Computed values

With vdW-DF2, we obtain for the (10-11) face of AlSi2Y (space group #164) (13.5 Å thick film) (remark: doubtful: it includes the strain energy of another functional's geometry) a surface energy of 1.03 J/m².
With hybrid DFT (HSE06), we obtain for the (110) face of Au2Pd8Te (space group #12) (11.6 Å thick film) (remark: doubtful: it includes the strain energy of another functional's geometry) a surface energy of 1.30 J/m².
With SevenNet-0 (machine-learned potential), we obtain for the (11-20) face of Mo3Nb4V2 (space group #164) (6.7 Å thick film) a surface energy of 2.60 J/m².
With DFT (PBEsol), we obtain for the (001) surface of NbPtAu (space group Cmcm) (11.6 Å film) a surface energy of 2.15 J/m².
Calculations on the (110) surface of Mg2STe (space group I-42d) (4.3 Å film) with hybrid DFT (HSE06) yield a surface energy of 0.36 J/m².
With BEEF-vdW, we obtain for the (001) face of Ag4Ga5Zn2 (space group #12) (18.9 Å thick film) (remark: doubtful: it includes the strain energy of another functional's geometry) a surface energy of 0.77 J/m².
Calculations on the (110) face of CuMoPt2 (space group #123) (7.8 Å thick film) with hybrid DFT (HSE06) (remark: doubtful: it includes the strain energy of another functional's geometry) yield a surface energy of 2.46 J/m².
With r2SCAN+SOC, we obtain for the (100) face of Ge2IrLaSi (space group #107) (8.8 Å thick film) a surface energy of 1.14 J/m².
With TPSS, we obtain for the (11-20) face of Al2AsBP2 (space group #156) (3.7 Å thick film) (remark: doubtful: it includes the strain energy of another functional's geometry) a surface energy of 0.60 J/m².
Calculations on the (11-20) face of KSbZn (space group #187) (4.5 Å thick film) with DFT (LDA) yield a surface energy of 0.56 J/m².
With DFT (r2SCAN), we obtain for the (010) face of CoNi3Pd3 (space group #44) (8.9 Å thick film) (remark: doubtful: it includes the strain energy of another functional's geometry) a surface energy of 2.02 J/m².
With MACE-MPA-0 (machine-learned potential), we obtain for the (100) face of C2MoU (space group #62) (11.2 Å thick film) a surface energy of 3.10 J/m².
Calculations on the (001) face of InMg5Pt6 (space group #71) (18.8 Å thick film) with DFT (LDA) (remark: doubtful: it includes the strain energy of another functional's geometry) yield a surface energy of 1.90 J/m².
Calculations on the (100) face of Ag2GeMgTe4 (space group #121) (6.3 Å thick film) with hybrid DFT (HSE06) yield a surface energy of 0.15 J/m².
With DFT (LDA), we obtain for the (100) face of AuCs3Ge4 (space group #59) (10.7 Å thick film) (remark: doubtful: it includes the strain energy of another functional's geometry) a surface energy of 0.33 J/m².
With DFT (PBEsol), we obtain for the (11-20) surface of Mg2Zn3Se2Te3 (space group R3m) (4.3 Å film) a surface energy of 0.28 J/m².
With hybrid DFT (HSE06), we obtain for the (100) surface of VZnGa2 (space group I-4m2) (9.1 Å film) (remark: doubtful: it includes the strain energy of another functional's geometry) a surface energy of 1.27 J/m².
Calculations on the (001) face of AgRu5Y6 (space group #71) (7.2 Å thick film) with DFT (r2SCAN) yield a surface energy of 1.79 J/m².
Calculations on the (010) face of Mo13V2 (space group #2) (12.7 Å thick film) with hybrid DFT (HSE06) (remark: doubtful: it includes the strain energy of another functional's geometry) yield a surface energy of 3.41 J/m².
Calculations on the (001) face of Pd5Se2 (space group #15) (8.2 Å thick film) with hybrid DFT (HSE06) (remark: doubtful: it includes the strain energy of another functional's geometry) yield a surface energy of 0.80 J/m².
Calculations on the (010) face of NbNiPZr (space group #11) (5.3 Å thick film) with DFT (PBEsol) yield a surface energy of 2.49 J/m².
Calculations on the (001) face of Mo6Ta5Zr (space group #71) (13.6 Å thick film) with EAM (force field) yield a surface energy of 2.21 J/m².
Calculations on the (100) face of AsPU (space group #129) (3.8 Å thick film) with DFT (r2SCAN) (remark: doubtful: it includes the strain energy of another functional's geometry) yield a surface energy of 1.19 J/m².
Calculations on the (11-20) surface of La2FeCoO6 (space group R-3) (8.2 Å film) with r2SCAN+rVV10 (remark: doubtful: it includes the strain energy of another functional's geometry) yield a surface energy of 1.49 J/m².
With DFT (PBEsol), we obtain for the (100) face of ordered In0.6Ga0.4As (space group #5) (9.4 Å thick film) a surface energy of 0.86 J/m².
With r2SCAN+D3(BJ), we obtain for the (11-20) surface of FrYO2 (space group P63/mmc) (8.9 Å film) a surface energy of 0.80 J/m².
With r2SCAN+rVV10, we obtain for the (100) face of C3Hf6N2O (space group #12) (13.7 Å thick film) a surface energy of 2.36 J/m².
Calculations on the (11-20) face of C2HfSb2Sc3 (space group #156) (5.1 Å thick film) with PET-OMat-S (machine-learned potential) yield a surface energy of 1.49 J/m².
Calculations on the (100) face of Cu3Rh (space group #139) (7.3 Å thick film) with DFT (LDA) (remark: doubtful: it includes the strain energy of another functional's geometry) yield a surface energy of 2.21 J/m².
Calculations on the (10-10) face of Cr2Mn3V4 (space group #164) (13.9 Å thick film) with PET-OMat-S (machine-learned potential) yield a surface energy of 3.20 J/m².
With DFT (r2SCAN), we obtain for the (001) surface of ZrSnO4 (space group C2/c) (5.7 Å film) a surface energy of 1.65 J/m².
With DFT (LDA), we obtain for the (100) face of Al2Sc2Zn (space group #127) (13.1 Å thick film) (remark: doubtful: it includes the strain energy of another functional's geometry) a surface energy of 1.74 J/m².